Task: estimate the DFT-PBE result for germanium at the lead position in altaite (lead telluride) (1 of 16 replaced).
Answer: cell parameter a 6.541 Å, average bond length at the dopant site (6 nearest neighbors) 3.167 Å and lattice volume change on a per-atom basis -0.592 %

Task: estimate the DFT-PBEsol result for CuSeO4 (Cmcm).
Answer: cell parameter a 5.495 Å, unit-cell edge length b 8.042 Å, lattice parameter c 6.479 Å, mass density 4.791 g/cm^3, mean nearest-neighbour distance 1.721 Å and average distance between Se and its 4 nearest neighbours 1.682 Å